DFT results

compound; symmetry; case; method; remark; result
Nb2WReSe8; Pmm2, #25; neutral vacant selenium site (site 3 of 4), 24-atom simulation cell; HSE12; -; "net spin magnetic moment per cell 4 μ_B; maximum spin magnetic moment on a single atom 0.654 μ_B"
Mg2Sn3GeO6; Cm, #8; -; r²SCANh; -; median photon energy of the optical transitions 6.056 eV
Na2SVO4F3; P-1, #2; neutral interstitial hydrogen atom, 44-atom simulation cell; r²SCAN+D3(BJ); -; "net spin magnetic moment per cell 9 μ_B; maximum spin magnetic moment on a single atom 1.863 μ_B"
InGaAl2P4; Pmm2, #25; neutral indium antisite on the aluminum site, 64-atom host supercell, chemical potentials taken from the elemental phases; HSE06; doubtful: it includes the strain energy of another functional's geometry; defect formation enthalpy ΔHf 0.88 eV
NiAu3; P4/mmm, #123; silver atom occupying a gold lattice site (next to 12 Au), sublattice concentration 1/24; r²SCAN; -; substitution energy E_sub -0.20 eV
SrLaAg2Ge2; P-3m1, #164; neutral interstitial hydrogen atom, 24-atom simulation cell; r²SCAN; -; DOS within ~0.4 eV of EF 0.447 states/eV per atom
Ga3AlAs4; P-4m2, #115; selenium atom occupying an arsenic lattice site (next to 2 Al and 2 Ga), sublattice concentration 1/16; HSE06; doubtful: it includes the strain energy of another functional's geometry; substitution energy E_sub 0.78 eV
TiPtSi2; Pmn21, #31; (010)-oriented surface, slab thickness = 16.7 Å; GGA-PBEsol; -; DOS within ~0.2 eV of EF 0.648 states/eV per atom
Cs3Rb2CuBiSb; R3m, #160; -; PET-OMat-S (machine-learned potential); -; ΔEf -0.32 eV atom⁻¹
Y4RuIr; C2/c, #15; -; r²SCAN+SOC; -; DOS within ~0.4 eV of EF 0.749 states/eV per atom
Sc6Te5BrS6; P-1; far pair; r²SCAN; doubtful; defect pairing energy (negative when pairing is favourable) -0.139 eV
KMnF6; R-3m; -; HSE06; -; maximum spin magnetic moment on a single atom 2.433 μ_B